First-principles data

We ran r²SCAN on LiGdO2 [Pnma] and found that its maximum local magnetic moment is 6.83 Bohr magnetons, its magnetization is 0.00 T and its ferromagnetic stabilization energy relative to the lowest competing magnetic order is -3 meV per magnetic atom.